Simulation summary

With PBEsol on rescaled r2SCAN geometries, we obtain for a free-standing 1.16 nm thick (110) film of Al₂Sc (#227) (9 atomic layers, Al-terminated on both sides, T = 300 K, transport along [001]) (remark: not checked against measurements) a width-normalised ballistic conductance for a chemical potential shift of -0.2 eV of 8.43 G₀/nm, a width-normalised ballistic conductance for a chemical potential shift of -0.1 eV of 7.52 G₀/nm, a width-normalised ballistic conductance for a chemical potential shift of +0.1 eV of 4.72 G₀/nm and a width-normalised ballistic conductance for a chemical potential shift of +0.2 eV of 6.12 G₀/nm.

With r2SCAN+rVV10, we obtain for a 2-atom Nb cluster on TiN(111) capped by 1 ML NH occupying the N sites of the following layer (most stable three-dimensional or standing geometry) (remark: an idealized termination) a d_min(Nb-Nb) in the cluster of 2.35 Å, a nearest-neighbor distance to a surface N atom of 2.06 Å, a net atomic charge summed over the cluster, Bader method of 0.97 e, a net spin magnetization of the cluster by Hirshfeld partitioning of 1.8 μB and an adhesion energy of the cluster to the support, without cluster relaxation energy (positive = attractive) of 3.92 eV.

Calculations on H diffusion along the Σ3 (110) twist grain boundary in bcc Mo with DFT-PBEsol (remark: the same calculation in r2SCAN missed its lab check) yield a relative energy of substitutional H, referenced to the most stable H state there of 2.23 eV and a relative stability of the H interstitial (energy above the lowest-energy H state there) of 0.00 eV.

With HSE06 on r2SCAN+rVV10 geometries, we obtain for GaN in the flat-layer P6_3/mmc-type hexagonal structure (planarity imposed), with Li on 2.08% and Si on 4.17% of cation sites (zero pressure, one Ga₄₅Si₂LiN₄₈ SQS) (remark: not checked against measurements) an energy above the wurtzite phase of 471.7 meV per formula unit.

With r2SCAN with a full core hole, we obtain for an O atom (neighbours Ga at 1.84 Å (which has 4 O), In at 2.14 Å (5 O), In at 2.15 Å (6 O)) in a-InGaO (In:Ga = 2:1) (pristine structure from quench run 6, 1 eV line broadening, absolute energy scale set by the measured peak of ZnO) (remark: such values missed their lab check; a learned potential made the glass) an oxygen K-edge photoabsorption onset (defined by σ reaching 0.25 Mb) of 531.77 eV, a centre of gravity of the oxygen K-edge X-ray absorption spectrum over 528–548 eV of 538.50 eV, a 1st peak energy in O K-XANES (of 4 peaks) of 533.4 eV, an O K-edge XAS peak position (peak 2 of 4) of 536.8 eV, an energy of the 3rd of 4 absorption maxima at the oxygen K edge of 540.9 eV and a X-ray absorption peak energy E_p (O K edge, 4th of 4 peaks) of 544.4 eV.

Calculations on one Xe atom in amorphous Si₂₈B₂₄N₅₄C₈H₁₀ cell representing SiBCN with 8 at.% H (deepest energy well in a single cell, centered 3 Å from the closest atom of the undisturbed matrix, with a closest contact of 3.03 Å between Xe and H) with r2SCAN+rVV10 (remark: not checked against measurements; the glass is a bond-switching model) yield a binding energy of the dissolved species in the host (free gas as zero, negative if bound) of -0.23 eV and an E_sol(with ZPE) − E_sol(without ZPE) of 0.01 eV.

Calculations on substitutional F on the O site in amorphous In-Ga-O (In:Ga = 3:1) (at the oxygen site with four indium nearest neighbours at 2.15, 2.16, 2.17 and 2.21 Å prior to defect formation) with DFT-r2SCAN (remark: a learned potential made the glass; not checked against measurements; one site in one model) yield a Fermi level, counted upwards from the conduction band minimum, at which the ion takes two electrons and parts into a neutral O vacancy and a distant ion (charge +1) of 1.10 eV.

Calculations on a Cl atom (in Cl3Si; bonded to Si; one of 3 alike) of the adsorbed product of the step SiCl3* → SiCl2* + Cl* (earlier: Si2Cl6 dissociates at its bond to SiCl3; SiCl3 = trichlorosilyl) on bare β-Si3N4(0001) (coverage 0.67 per nm²) with r2SCAN on r2SCAN+rVV10 geometries (remark: the surface is metastable, as it has a lower form; the product may have lower forms) yield a net Bader charge of the chlorine atom in the ground state of -0.73 e, a Bader atomic charge q(Cl) in the core-hole final state, hole charge counted of 0.01 e, an adsorbate's uptake of Bader electrons in response to core ionisation (overstates the charge transfer) of 0.39 and a CLS_max − CLS_min for Cl 2p3/2 over like atoms (initial state) of 0.29 eV.